Simulation summary

r²SCAN+rVV10 gives one Cl atom on free-standing monolayer 1H-WS$_{2}$ lacking two S atoms, one from each face and as near each other as possible (as landed) a frozen-sheet ν̃_harm of the highest guest mode of 285 cm-1, a frozen-sheet ν̃_harm of the 2nd highest guest mode of 279 cm-1 and a 3rd highest harmonic vibrational frequency of the guest (sheet fixed) of 275 cm-1.

rev-vdW-DF2 predicts that the Mg_n cluster (n = 4) on silylated α-cristobalite SiO$_{2}$(101) (OSiMe3 coverage 2.4 nm⁻², OH coverage 2.4 nm⁻²) (putative global minimum, unreacted with the surface) (remark: the same calculation in r2SCAN+rVV10 missed its lab check) has a formation energy per atom relative to the bulk metal of 1.03 eV and a cohesive energy per atom of the adsorbed cluster, including its bonding to the surface, vs. free atoms (positive = bound) of 0.34 eV.

r²SCAN+rVV10 gives Sn-substituted Pca2₁ Hf$_{0.5}$Zr$_{0.5}$O$_{2}$, 6.25% of cation sites (in-plane lattice fixed to the polar phase's (111) plane at -2% biaxial strain, most stable orientation of this phase, one Hf$_{15}$Zr$_{15}$Sn$_{2}$O$_{64}$ special quasirandom structure) an effective coordination number of O of 3.4 and an average bond distance of O to its bonded neighbors of 2.123 Å.

LAK on r²SCAN geometries predicts that a Ga atom (bonded to 4 O; 3.80 Å from the defect) (the lower in coupling of 2 such) at interstitial H (charge +1; as a hydroxyl; nearest metals Ga at 2.4 Å, Ga at 2.4 Å, Ga at 2.5 Å, Ga at 2.5 Å and Ga at 2.6 Å) in amorphous Ga2O3 (remark: such values missed their lab check; a learned potential made the glass) has a ⁷¹Ga quadrupolar coupling constant C_Q of 13.8 MHz.

r²SCAN ΔSCF predicts that a Ti atom (bonded to 5 N at 2.01 to 2.16 Å; 2.2 Å from the defect's centre; in the electrode's outer plane) at an O vacancy (2.2 Å into the amorphous HfO2 from the electrode's outer plane) in a stack of amorphous HfO$_{2}$ sandwiched between TiN(001) electrodes (remark: atoms' shifts narrowly missed their lab check; one small model of the interface; the stack has a lower, rebuilt form; includes a wider rearrangement of the stack; atoms move off their sites) has a change in the same atom's Ti 2p binding energy on introducing the defect of -0.12 eV.

r²SCAN+rVV10 predicts that rock salt ZnO with Se on 8.33% of the anion sites (fully relaxed Zn$_{48}$O$_{44}$Se$_{4}$ supercell) (remark: this method missed its lab check) has an energy relative to the wurtzite phase of 242.8 meV per formula unit.

r²SCAN on HSE06 geometries predicts that La on the Hf site (LaHf) in hafnon (HfSiO$_{4}$) (charge +1, spin 1, about C1 symmetry, nucleus: Hf with 8 O at 2.04 to 2.29 Å, 2.08 Å from the atom with the most spin, mean of 2 alike) (remark: the defect's images may have set the spin's place) has a site spin magnetisation (Voronoi-cell integration) of -0.011 electrons.

RPBE on rescaled r²SCAN geometries predicts that F migration by the interstitial mechanism in Ta2C (P-3m1) (remark: not checked against measurements) has a classical (001) in-plane migration barrier (no ZPE) of 1.60 eV and a diffusion barrier in the (001) plane with r2SCAN zero-point correction of 1.57 eV.

LC-ωPBE-D3(BJ)/SMD//B3LYP-D4 predicts that neutral Si–N bond hydrolysis in SiF$_{3}$–N(CH$_{3}$)SiH$_{3}$ (SiCN cluster model) in water (3 additional explicit water molecules, pure water, associative mechanism) (remark: this method missed its lab check) has a Gibbs free energy of association of the separated reactants into the reactant complex at 25 °C of 25.1 kJ/mol, a relative Gibbs energy of TS1 (Si-O formation, 25 °C, separated reactants taken as zero) of 41.1 kJ/mol, a Gibbs free energy at 25 °C of adduct intermediate Int1 referenced to the infinitely separated reactants of 10.7 kJ/mol, a relative free energy of the second transition structure (H transfer) at 25 °C, with the sum of the isolated reactants set to zero of 39.0 kJ/mol, a Gibbs free energy change from the separated reactants to the second intermediate, an adduct, at 25 °C of -25.7 kJ/mol and a G(product complex) − G(separated reactants) at 25 °C of -65.1 kJ/mol.

r²SCAN on HSE06 geometries gives an Ir interstitial ($\mathrm{Ir_{i}}$) in β-Si$_{3}$N$_{4}$ (charge +2, spin 1/2, about Ci symmetry, nucleus: N with 3 Si at 1.78 to 1.81 Å and 1 Ir at 2.26 Å, 2.26 Å from the atom with the most spin, mean of 2 alike) (remark: in a test radical the isotropic part was over 25% off the all-electron value) an isotropic part of the nitrogen-14 hyperfine tensor of 1.89 MHz and a nitrogen-14 anisotropic hyperfine parameter (A∥ − a)/2 of 0.31 MHz.

r2SCAN predicts that Ar trapped at a vacancy of Al in Ti2AlC (P63/mmc) (Ar next to 6 Ti and 6 Al) has a ħω_min of the three Ar normal modes (frozen host) of 15 meV, an Ar LVM energy (middle of 3 modes, fixed host) of 23 meV and a highest Ar vibrational frequency ħω in the rigid-lattice approximation of 23 meV.

HSE06 ΔSCF on r²SCAN+rVV10 geometries gives a C atom (in C2F3O2; bonded to 3 F and C) of reacted CF3COOH (split into C2F3O2 (on Hf) and H (on O)) on bare monoclinic HfO2(-111) (coverage 0.76 per nm²) (remark: its lab check passed, but had no case like this; other products may be lower) a C 1s core-level binding energy (CLBE, from the surface's pre-adsorption vacuum level, aligned to one measured peak) of 297.81 eV.

rev-vdW-DF2 predicts that adsorbed CH$_{3}$CH$_{2}$CH$_{2}$N(CH$_{3}$)CH$_{3}$ on θ-CuAl$_{2}$(101) with mixed Al/Cu termination has an adsorption-induced change in zero-point energy of 0.05 eV, a q$_{Bader}$(ads) of -0.14 e, a change in work function due to adsorption of one adsorbate per 1.41 nm² of -0.95 eV and an ω$_{max}$ of the adsorbate (harmonic) of 3042 cm-1.

r²SCAN+rVV10 predicts that the reaction Zr(dmae)2* + F* + Hdmae(g) → Zr(dmae)3* + HF(g) (dmae = 2-dimethylaminoethoxide) at a top Zr atom (originally bonded to 6 F) on (100)-oriented β-ZrF$_{4}$ surface (surface unit cell of 1.54 nm²) (remark: not checked against measurements; a state may be metastable) has a reaction energy of the ligand's uptake of 0.24 eV.

HISS + one-dimensional multiphonon theory with HSE06 coupling predicts that a N interstitial ($\mathrm{N_{i}}$) in 3C-SiC (F$\bar{4}$3m, cubic) (total spin moment of 0 μB in the +1 charge state and 1 μB in the 0 charge state) (remark: the spin is unsure; such values missed their lab check badly, and real capture can be far faster) has a direct multiphonon-emission cross section for valence-band hole capture at 300 K, q = 0 of 2.6e-17 cm².

r²SCAN with half a core hole predicts that an O atom (neighbours In at 2.05 Å (which has 4 O), In at 2.08 Å (5 O), In at 2.12 Å (6 O)) in low-density amorphous InGaZnO$_{4}$ (4.75 g/cm³) (pristine, quenched model 8, 1 eV broadening, energies calibrated against the measured ZnO peak) (remark: such values missed their lab check; a learned potential made the glass) has an O K-edge XANES onset energy at σ = 0.25 Mb of 530.93 eV, an O K-edge XAS centroid (528–548 eV) of 538.41 eV, an O K-edge XANES peak energy (peak 1 of 3) of 533.5 eV, an O K-edge photoabsorption peak location (no. 2 of 3) of 536.5 eV and an O K-edge XAS peak energy E$_{peak}$ (3rd of 3) of 542.4 eV.

r2SCAN predicts that the recoil ejection of Mo from the surface of monolayer of MoS2, with one top S in 16 missing (PKA: Mo with 6 Mo–S bonds to the surface, depth from topmost atom: 1.55 Å, direction: outward normal, cell: 1.40 nm², temperature: 0 K) (remark: on a coarse k-mesh that may miss the band edges) has a calculated slab E$_{g}$ before the momentum kick of 1.20 eV.

r2SCAN predicts that an O atom (bonded to 1 In and 3 Zn; 3.77 Å from the defect) at interstitial H (charge -1; as a hydroxyl; nearest metals Zn at 2.3 Å, Zn at 2.3 Å, Zn at 2.5 Å, Zn at 2.5 Å and In at 2.6 Å) in a-InZnO (In:Zn = 1:5) (remark: not checked against measurements; a learned potential made the glass; it may ionize in a larger cell; metals trap two of the electrons, and in HSE06 such forms are almost never as stable as charge +1; without the cell's charged background, about 0.2 eV higher per unit of positive charge; with the core hole its sign may differ) has an initial-state ΔBE(O 1s) vs. the O mean in the defect-free film of 0.44 eV and an initial-state ΔBE(O 1s) vs. the same atom without the defect of 0.18 eV.

HSE06 predicts that a near-interface Si vacancy in Si$_{4}$O$_{5}$N$_{2}$/Si(001) (3.4 Å on the Si side of interface 1, site bonded to 4 Si atoms) (remark: one site in one model; a nearby site is lower; a lower state of another sort isn't counted; a broken-symmetry spin state; this method missed its lab check) has an ε$_{vert}$(0→-1) − E$_{V}$(Si) of 1.02 eV, an E(q = -1, geometry of q = 0) − E(q = -1, relaxed geometry) of 0.29 eV, an ε$_{vert}$(-1→0) − E$_{V}$(Si) of 0.46 eV, an E(q = 0, geometry of q = -1) − E(q = 0, relaxed geometry) of 0.27 eV and a ΔQ = (Σ m$_{i}$ ΔR_i²)^½ between charge states 0 and -1 of 2.4 amu^½ Å.

r2SCAN gives Ga on In's site next to Si on In's site in bixbyite In2O3 (Ia-3) (charge +1, on the In site with 6 O at 2.13 to 2.23 Å) (remark: such values missed their lab check, which had only other elements) an initial-state ΔBE(In 3d) vs. defect-free crystal (single atom at r = 2.9 Å from defect center) of 0.52 eV, an initial-state ΔBE(In 3d) vs. defect-free crystal (single atom at r = 3.9 Å from defect center) of 0.27 eV, a mean initial-state In 3d binding energy shift of 2 atoms at 4.2 Å from the defect centre, relative to the pristine crystal of 0.66 eV, an initial-state ΔBE(In 3d) vs. defect-free crystal (single atom at r = 4.5 Å from defect center) of 0.15 eV and an initial-state ΔBE(In 3d) vs. defect-free crystal (single atom at r = 5.2 Å from defect center) of 0.11 eV.

r²SCAN + T-matrix and Boltzmann transport gives I on Ge's site in diamond-cubic Ge (Fd-3m) (charge +1, no free-carrier scattering, 1e20 defects/cm³) (remark: this method missed its lab check on dopants that give free carriers; rough, as its electronic state depends on the k-points; sensitive to a small gap between the defect's levels) a lattice thermal conductivity at 300 K with defect scattering from the mass difference only of 51.4 W/m-K and a lattice thermal conductivity at 300 K with defect scattering from force-constant changes only of 28.1 W/m-K.

ωB97M-V//ωB97X-D3(BJ) gives the gas-phase dissociation SbH2(NEt2)⁺ → SbH(NEt2) + H⁺ (remark: not checked against measurements; the ion is at best metastable) a 0 K dissociation energy of 8.69 eV.

PBEsol ΔSCF on r²SCAN+rVV10 geometries gives a W atom (in F4W; bonded to 4 F, and to 3 O of the surface) of the adsorbed product of the step O-H* + O-WF5* → (O)2WF4* + HF (earlier: WF6 binds at O-H and loses F as HF) on hydroxylated α-Al$_{2}$O$_{3}$(0001) slab carrying 15.3 bridging OH groups per square nanometer of surface (at a coverage of 0.73/nm²) (remark: not checked against measurements; the product may have lower forms; less sure, as electrons probably drifted into a level that the hole pulls down; less sure for a transition metal in a compound) a XPS chemical shift of W 4f7/2 vs. W bonded to 6 F in WF$_{6}$(g) of -5.03 eV.

transition-state theory on PBEsol with r²SCAN+rVV10's prefactor predicts that one Al adatom at the triangular-microfaceted B step of the Ag(111) surface (remark: the same calculation in r2SCAN+rVV10 missed its lab check on barriers; the adatom is metastable, as it's lower once it enters or rearranges the surface; the prefactor is assumed, and may be tenfold off; only a scale, as the barrier is under 3 kT) has a per-path rate constant for interlayer exchange down the step at 25 °C of 1.9e+12 s⁻¹, a per-path rate constant for interlayer exchange down the step at 100 °C of 2e+12 s⁻¹, a per-path rate constant for interlayer exchange down the step at 250 °C of 2.2e+12 s⁻¹ and a per-path rate constant for interlayer exchange down the step at 400 °C of 2.3e+12 s⁻¹.